Simulation summary

At the DFT (r2SCAN) level, Ba2AuIn in P4/mmm shows a magnitude of the In quadrupole coupling constant of 114 MHz and an In NQR frequency ν_NQR (highest line) of 18.9 MHz.
At the DFT (r2SCAN) level, KNaHfF6 in P-31c shows a magnitude of the Na quadrupole coupling constant of 1.10 MHz, a Na NQR frequency ν_NQR (highest line) of 0.549 MHz, a principal EFG component Vzz at the Hf site of 7.54 ×10²¹ V/m², a quadrupole asymmetry parameter for hafnium of 0.00, a magnitude of the Hf quadrupole coupling constant of 614 MHz and a Hf NQR frequency ν_NQR (highest line) of 132 MHz.
According to DFT (r2SCAN), Zn2TiON2 in Cmc21 has a magnitude of the Ti quadrupole coupling constant of 21.2 MHz, a Ti NQR frequency ν_NQR (highest line) of 4.37 MHz, a principal EFG component Vzz at the O site of 0.96 ×10²¹ V/m², a quadrupole asymmetry parameter for oxygen of 0.19, a magnitude of the O quadrupole coupling constant of 0.595 MHz and an O NQR frequency ν_NQR (highest line) of 0.177 MHz.
According to r2SCAN+rVV10, K2Zn2SbAs in P-6m2 has a magnitude of the Sb quadrupole coupling constant of 53.5 MHz, a Sb NQR frequency ν_NQR (highest line) of 16.0 MHz, a principal EFG component Vzz at the As site of -11.6 ×10²¹ V/m², a quadrupole asymmetry parameter for arsenic of 0.00, a magnitude of the As quadrupole coupling constant of 87.1 MHz and an As NQR frequency ν_NQR (highest line) of 43.6 MHz.
At the DFT (r2SCAN) level, CaY2ScAs4 in P2/m shows a magnitude of the Sc quadrupole coupling constant of 1.53 MHz and a Sc NQR frequency ν_NQR (highest line) of 0.327 MHz.
At the DFT (r2SCAN) level, MgGa2S4 in I-4 shows a magnitude of the S quadrupole coupling constant of 16.9 MHz and a S NQR frequency ν_NQR (highest line) of 9.30 MHz.
At the DFT (r2SCAN) level, leucophane (NaCaBeSi2O6F) shows a magnitude of the Ca quadrupole coupling constant of 2.98 MHz, a Ca NQR frequency ν_NQR (highest line) of 0.591 MHz, a principal EFG component Vzz at the Be site of 0.163 ×10²¹ V/m², a quadrupole asymmetry parameter for beryllium of 0.54, a magnitude of the Be quadrupole coupling constant of 0.209 MHz and a Be NQR frequency ν_NQR (highest line) of 0.109 MHz.
At the DFT (r2SCAN) level, KAlCr2O8 in P-3m1 shows a magnitude of the Al quadrupole coupling constant of 0.453 MHz, an Al NQR frequency ν_NQR (highest line) of 0.136 MHz, a principal EFG component Vzz at the Cr site of -0.037 ×10²¹ V/m², a quadrupole asymmetry parameter for chromium of 0.00, a magnitude of the Cr quadrupole coupling constant of 0.133 MHz and a Cr NQR frequency ν_NQR (highest line) of 0.066 MHz.